- the gas-phase ligand exchange TiHI3 + BH3 → TiH2I2 + BH2I: r²SCAN-D4//ωB97X-D3(BJ) (remark: not checked against measurements) enthalpy change of the reaction at 298 K 122.5 kJ/mol
- the gas-phase protolysis WCl3I3 + HI → WCl2I4 + HCl: PW6B95-D3(BJ)//ωB97X-D3(BJ) (remark: the same calculation in ωB97M-V missed its lab check on transition metals' reaction enthalpies) enthalpy change of the reaction at 298 K -2.6 kJ/mol
- the gas-phase protolysis AlH(CH3)2 + CH3CH(CH3)OH → Al(CH3CH(CH3)O)(CH3)2 + H2: PBE0-D3(BJ)//ωB97X-D3(BJ) enthalpy change of the reaction at 298 K -126.7 kJ/mol
- protonolysis reaction GeCl₃I(g) + HI(g) → GeCl₂I₂(g) + HCl(g): r²SCAN-D4//ωB97X-D3(BJ) enthalpy change of the reaction at 298 K -7.4 kJ/mol
- the gas-phase ligand exchange MoO2Br2 + SiCl(CH3)3 → MoO2BrCl + SiBr(CH3)3: ωB97M-V//ωB97X-D3(BJ) (remark: not checked against measurements) enthalpy change of the reaction at 298 K 7.8 kJ/mol, reaction Gibbs energy ΔrG at 100 °C and 1 bar 5.2 kJ/mol, reaction Gibbs energy ΔrG at 200 °C and 1 bar 4.4 kJ/mol, reaction Gibbs energy ΔrG at 300 °C and 1 bar 3.6 kJ/mol, reaction Gibbs energy ΔrG at 400 °C and 1 bar 2.8 kJ/mol
- the gas-phase ligand exchange WH2(O)Cl2 + SiH4 → WH3(O)Cl + SiH3Cl: PW6B95-D3(BJ)//ωB97X-D3(BJ) (remark: not checked against measurements) enthalpy change of the reaction at 298 K 19.3 kJ/mol
- abstraction reaction Co(TMEDA)Cl₂ + O -> Co(CH₃N(CH₂)CH₂CH₂N(CH₃)CH₃)Cl₂ + OH (gas phase), tmeda: tetramethylethylenediamine: PW6B95-D3(BJ)//ωB97X-D3(BJ) (remark: the same calculation in ωB97M-V missed its lab check on transition metals' reaction enthalpies; spin-contaminated) enthalpy change of the reaction at 298 K -77.1 kJ/mol
- protonolysis reaction GeCl₄(g) + H₂O₂(g) → GeCl₃OOH(g) + HCl(g): ωB97M-V//ωB97X-D3(BJ) enthalpy change of the reaction at 298 K 28.9 kJ/mol, reaction Gibbs energy ΔrG at 100 °C and 1 bar 27.4 kJ/mol, reaction Gibbs energy ΔrG at 200 °C and 1 bar 27.0 kJ/mol, reaction Gibbs energy ΔrG at 300 °C and 1 bar 26.5 kJ/mol, reaction Gibbs energy ΔrG at 400 °C and 1 bar 26.0 kJ/mol
- gas-phase ligand exchange Ti(N(CH3)2)4 + AlI3 → Ti(N(CH3)2)3I + Al(N(CH3)2)I2: r²SCAN-D4//ωB97X-D3(BJ) (remark: not checked against measurements) enthalpy change of the reaction at 298 K -62.6 kJ/mol
- the gas-phase ligand exchange WO2Cl2 + AlH(CH3)2 → WH(O)2Cl + Al(CH3)2Cl: CCSD(T)//ωB97X-D3(BJ) (remark: not checked against measurements) enthalpy change of the reaction at 298 K -46.1 kJ/mol
- gas-phase silyl group transfer between TaI₅ and Si₂Cl₆ producing Ta(SiCl₃)I₄ and SiCl₃I: PBE0-D3(BJ)//ωB97X-D3(BJ) (remark: not checked against measurements; an atom bridges the metal and another atom in the product) enthalpy change of the reaction at 298 K 30.1 kJ/mol
- protonolysis reaction PtF₆ + (CH₃)₃CNH₂ → Pt((CH₃)₃CNH)F₅ + HF in the gas phase: r²SCAN-D4//ωB97X-D3(BJ) (remark: the same calculation in ωB97M-V missed its lab check on transition metals' reaction enthalpies; a species has a lower, rearranged form; strong spin-orbit coupling is left out; a species is a high-lying triplet, not what would really form) enthalpy change of the reaction at 298 K -206.4 kJ/mol
- protonolysis reaction WHCl₅(g) + H₂(g) → WH₂Cl₄(g) + HCl(g): CCSD(T)//ωB97X-D3(BJ) (remark: the same calculation in ωB97M-V missed its lab check on transition metals' reaction enthalpies) enthalpy change of the reaction at 298 K 13.4 kJ/mol
- gas-phase protolysis Co(tmeda)Cl2 + (CH3)3CNH2 → Co((CH3)3CNH)(tmeda)Cl + HCl, tmeda: tetramethylethylenediamine: r²SCAN-D4//ωB97X-D3(BJ) (remark: the same calculation in ωB97M-V missed its lab check on transition metals' reaction enthalpies) enthalpy change of the reaction at 298 K 119.0 kJ/mol
- metathesis reaction SiF₂(CH₂CH₃)₂ + Zn(C₂H₅)₂ → SiF(CH₂CH₃)₃ + Zn(C₂H₅)F in the gas phase: PBE0-D3(BJ)//ωB97X-D3(BJ) (remark: not checked against measurements) enthalpy change of the reaction at 298 K 35.9 kJ/mol
- gas-phase reaction CH3CH2NCH2 → CH2NCH2 + CH3: CCSD(T)//PBE0-D3(BJ) (remark: not checked against measurements) reaction enthalpy ΔrH at T = 298 K 323.5 kJ/mol
- the gas-phase protolysis Pt(CH3)Cl(CO)2 + HCl → PtCl2(CO)2 + CH4: r²SCAN-D4//ωB97X-D3(BJ) (remark: the same calculation in ωB97M-V missed its lab check on transition metals' reaction enthalpies) enthalpy change of the reaction at 298 K -72.2 kJ/mol
- the gas-phase protolysis Ti(N(CH3)2)2Cl2 + N2H4 → Ti(N(CH3)2)(NH2NH)Cl2 + HN(CH3)2: r²SCAN-D4//ωB97X-D3(BJ) (remark: the same calculation in ωB97M-V missed its lab check on transition metals' reaction enthalpies) enthalpy change of the reaction at 298 K -23.5 kJ/mol
- metathesis reaction ScBr₃ + BCl₃ → ScBr₂Cl + BBrCl₂ in the gas phase: PBE0-D3(BJ)//ωB97X-D3(BJ) (remark: not checked against measurements) enthalpy change of the reaction at 298 K 12.4 kJ/mol
- gas-phase oxidative addition Mo(CH2CHCH2)Cp(CO) + HI → MoH(CH2CHCH2)CpI(CO): PBE0-D3(BJ)//ωB97X-D3(BJ) (remark: the same calculation in ωB97M-V missed its lab check on transition metals' reaction enthalpies; the path may end in a higher isomer of the product) enthalpy change of the reaction at 298 K -157.7 kJ/mol
- gas-phase reaction Mo(CO)5 + Si(OH)3(Si(OH)3) → Mo(Si(OH)3)2(CO)5, second reactant: a molecular model of an oxygen vacancy, which is an Si-Si bond; surface modeled: silica: ωB97M-V//ωB97X-D3(BJ) (remark: not checked against measurements) enthalpy change of the reaction at 298 K -109.6 kJ/mol, reaction Gibbs energy ΔrG at 100 °C and 1 bar -28.2 kJ/mol, reaction Gibbs energy ΔrG at 200 °C and 1 bar -6.6 kJ/mol, reaction Gibbs energy ΔrG at 300 °C and 1 bar 14.9 kJ/mol, reaction Gibbs energy ΔrG at 400 °C and 1 bar 36.1 kJ/mol
- protonolysis reaction MoHCl₄(g) + H₂(g) → MoH₂Cl₃(g) + HCl(g): ωB97M-V//ωB97X-D3(BJ) (remark: this method missed its lab check on transition metals' reaction enthalpies) enthalpy change of the reaction at 298 K 25.6 kJ/mol, reaction Gibbs energy ΔrG at 100 °C and 1 bar 11.3 kJ/mol, reaction Gibbs energy ΔrG at 200 °C and 1 bar 7.5 kJ/mol, reaction Gibbs energy ΔrG at 300 °C and 1 bar 3.7 kJ/mol, reaction Gibbs energy ΔrG at 400 °C and 1 bar 0.1 kJ/mol
- metathesis reaction MoH(O)₂Br + AlH₃ → MoH₂(O)₂ + AlH₂Br in the gas phase: CCSD(T)//ωB97X-D3(BJ) (remark: not checked against measurements) enthalpy change of the reaction at 298 K -2.3 kJ/mol
- the gas-phase ligand exchange Sc(Me-amd)Cp2 + BH3 → ScHCp2 + BH2N(C(CH3)(NCH3))(CH3), Me-amd: N,N'-dimethylacetamidinate: ωB97M-V//ωB97X-D3(BJ) (remark: not checked against measurements) enthalpy change of the reaction at 298 K 55.7 kJ/mol, reaction Gibbs energy ΔrG at 100 °C and 1 bar 46.5 kJ/mol, reaction Gibbs energy ΔrG at 200 °C and 1 bar 43.6 kJ/mol, reaction Gibbs energy ΔrG at 300 °C and 1 bar 40.7 kJ/mol, reaction Gibbs energy ΔrG at 400 °C and 1 bar 37.7 kJ/mol